wurtzite Zn0.67Mg0.33O with Sr on 16.7% of the cation sites, stress-free, one quasi-random Zn24Mg16Sr8O48 cell by r2SCAN+rVV10 (remark: not checked against measurements) -> static permittivity perpendicular to c (at fixed strain) 8.12, static permittivity along c (at fixed strain) 8.92
wurtzite ZnO with 16.7% Mn on the cation sublattice, unstressed, disorder represented by a single Zn40Mn8O48 quasirandom cell by hybrid DFT (HSE06) (remark: not checked against measurements) -> static permittivity perpendicular to c (at fixed strain) 8.24, static permittivity along c (at fixed strain) 9.19
wurtzite ZnO with 33.3% Co on the cation sublattice, unstressed, disorder represented by a single Zn32Co16O48 quasirandom cell by hybrid DFT (HSE06) (remark: not checked against measurements; an electronic state is unsure) -> static permittivity perpendicular to c (at fixed strain) 8.10, static permittivity along c (at fixed strain) 8.75
wurtzite ZnS with Mg on 41.7% of the cation sites, stress-free, one quasi-random Zn28Mg20S48 cell by hybrid DFT (HSE06) (remark: not checked against measurements) -> static permittivity perpendicular to c (at fixed strain) 7.37, static permittivity along c (at fixed strain) 7.85, optical permittivity perpendicular to c 4.47, optical permittivity along c 4.55
wurtzite GaN with Be on 25% of the cation sites and Ge on 25% of the cation sites, stress-free, one quasi-random Ga24Be12Ge12N48 cell by DFT (LDA) (remark: not checked against measurements) -> static permittivity perpendicular to c (at fixed strain) 10.18, static permittivity along c (at fixed strain) 11.18
wurtzite ZnS with 50% Cd on the cation sublattice, unstressed, disorder represented by a single Zn24Cd24S48 quasirandom cell by DFT (LDA) (remark: not checked against measurements) -> static permittivity perpendicular to c (at fixed strain) 9.04, static permittivity along c (at fixed strain) 9.57, optical permittivity perpendicular to c 6.27, optical permittivity along c 6.39